[r2SCAN+rVV10] CrTe5 (P2/m): ionisation energy of a free-standing layer = 5.27 eV, vacuum level difference across the freestanding monolayer = 0.00 eV, calculated band gap increase from bulk to freestanding monolayer = 0.00 eV, 2D magnetization M2D of a freestanding layer = 8.7 μB per nm², exfoliation energy = 23.4 meV/Å^2
[r2SCAN+rVV10] 1T-vanadium diselenide: ionisation energy of a free-standing layer = 5.32 eV, vacuum level difference across the freestanding monolayer = 0.00 eV, calculated band gap increase from bulk to freestanding monolayer = 0.00 eV, 2D magnetization M2D of a freestanding layer = 10.7 μB per nm², exfoliation energy = 22.9 meV/Å^2